[DD-PBE0 on HSE06 geometries] AlN, Zn-for-Al substitution adjacent to H at an interstitial site, charge -1, spin 1/2, about Cs symmetry, nucleus: Al with 4 N at 1.87 to 1.90 Å, 4.0 Å from the atom with the most spin (remark: this charge is never the stable one): ²⁷Al nuclear quadrupole coupling constant (NQCC) = 1.95 MHz, integrated spin magnetization in the atom's Voronoi volume = 0.011 electrons
[r2SCAN on HSE06 geometries] alpha-Al₂O₃, C-for-Al substitution adjacent to a Ge-for-Al substitution, charge +1, spin 1/2, about C3 symmetry, nucleus: Al with 6 O at 1.88 to 1.96 Å, 2.75 Å from the atom with the most spin: ²⁷Al nuclear quadrupole coupling constant (NQCC) = 1.75 MHz, integrated spin magnetization in the atom's Voronoi volume = 0.009 electrons